crystal; case; theory; remark; mean in-plane stiffness (2D Young's modulus) [N/m]
InGaS2; atomically thin sheet; GGA-PBEsol; -; 67.30
GeSb2Se4; sheet; PET-OMat-S (machine-learned potential); -; 55.64
ZrSnS4; atomically thin sheet; MACE-MPA-0 (machine-learned potential); -; 64.78
GeO (germanium(II) oxide); atomically thin sheet; PW91; -; 68.58
MoO2 (molybdenum(IV) oxide); atomically thin sheet; GGA-PBEsol; -; 218.4
ReSeTe; atomically thin sheet; SevenNet-l3i5 (machine-learned potential); -; 7.60
MgCl2; sheet; PET-MAD-S 1.6 (machine-learned potential); -; 40.01
Ga2SeS; atomically thin sheet; r²SCAN; -; 82.79
CoBr2 (cobalt dibromide); atomically thin sheet; GGA-PBEsol; doubtful: the k-mesh, or the interpolation on it, may be too coarse; 19.53
Ge2SSe; sheet; PET-MAD-S 1.6 (machine-learned potential); doubtful: it relaxed to a cell whose proportions differ from the given one's by over 8%; 27.26
As (arsenic); atomically thin sheet; GGA-PBEsol; -; 35.59
TiSeTe; atomically thin sheet; r²SCAN; -; 65.35
PbSe (lead(II) selenide); atomically thin sheet; GGA-PBEsol; -; 53.25
BiAsSeTe2; atomically thin sheet; GGA-PBE; -; 55.28
ZrNBr (zirconium nitride bromide); atomically thin sheet; PET-MAD-S 1.6+D3(BJ) (machine-learned potential); -; 132.2
SnSb2Te4; atomically thin sheet; LDA; -; 84.73
HfSSe; atomically thin sheet; PET-OMat-S+D3(BJ) (machine-learned potential); -; 70.50
GaTe (gallium(II) telluride); atomically thin sheet; LDA; -; 61.79
MoSSe; atomically thin sheet; PET-OMAD-S (machine-learned potential); -; 112.3
PbCl2; sheet; MACE-MPA-0 (machine-learned potential); -; 13.68
B3P2N; atomically thin sheet; PET-OMAD-S (machine-learned potential); -; 155.8
WTe2 (tungsten telluride); atomically thin sheet; GGA-PBE; -; 85.73
AlBP2; atomically thin sheet; GGA-PBEsol; -; 82.25
CdS (cadmium(II) sulfide); atomically thin sheet; PET-OMat-S (machine-learned potential); -; 59.03